{"compound": "Sc6Se5S", "space_group": "C2/m", "system": "neutral Sc vacancy (site 2 of 2), 36-atom supercell", "method": "DFT (r2SCAN)", "mean outward displacement of first-shell atoms from the defect site [Å]": 0.012, "maximum change in position of a host atom [Å]": 0.247}
{"compound": "LaFe2PN", "space_group": "Cmcm", "system": "As substituting for P, 1 in 6", "method": "DFT (PBEsol)", "remark": "doubtful: the cells may be in different spin or electronic states, so their differences needn't come from the stated change", "total spin moment per cell [Bohr magnetons]": 0.217}
{"compound": "MoW2Nb", "space_group": "F-43m", "system": "substitutional Re impurity at the W site (next to 4 Mo and 4 W), 1-in-16 replacement", "method": "PET-OMat-S (machine-learned potential)", "substitution energy [eV]": -0.17}
{"compound": "chalcopyrite ZnGeSb2", "space_group": "I-42d", "method": "HISS", "calculated E_gap [eV]": 0.93}
{"compound": "GaIn4P4As(100) surface", "space_group": "Imm2", "system": "d_slab = 6.2 Å", "method": "HSEsol", "calculated minimum direct band gap [eV]": 1.416}
{"compound": "ErH3O3", "space_group": "P6_3/m", "method": "DFT (PBEsol)", "remark": "not the ground state", "magnetization M [Bohr magnetons per atom]": 0.43}
{"compound": "SnGe2Si5", "space_group": "Pmm2", "system": "neutral Ge vacancy (site 1 of 2), 32-atom cell", "method": "DFT (r2SCAN)", "mean outward displacement of first-shell atoms from the defect site [Å]": -0.637, "maximum change in position of a host atom [Å]": 2.423}
{"compound": "Ti3Te", "space_group": "Pm-3n", "system": "neutral Ti vacancy, 32-atom supercell", "method": "hybrid DFT (HSE06)", "D(E) averaged from about 0.4 eV below to about 0.4 eV above EF [states/eV per atom]": 0.925}
{"compound": "wurtzite-stannite CdCu2SiS4", "system": "substitutional Nb impurity at the Cd site, 1-in-4 replacement", "method": "r²SCAN+rVV10", "total spin moment per cell [Bohr magnetons]": 1, "maximum local spin moment [Bohr magnetons]": 0.644}
{"compound": "BiSb5SeTe8", "space_group": "Cm", "method": "DFT (LDA)", "remark": "doubtful: the gap is so narrow that the bands may be inverted", "electron band mass [m_0]": 0.12}
{"compound": "MgBeSn2As4", "space_group": "I-4", "system": "Ag substituting for Mg, 1 in 4", "method": "PBEsol+D3(BJ)", "calculated widest band gap in the vicinity of the Fermi level [eV]": 0.204, "calculated occupied-unoccupied gap [eV]": 0.000}
{"compound": "Ir2MoTi3(100) surface", "space_group": "Cmmm", "system": "d_slab = 8.7 Å", "method": "DFT (PBEsol)", "D(E) averaged from about 0.2 eV below to about 0.2 eV above EF [states/eV per atom]": 0.751}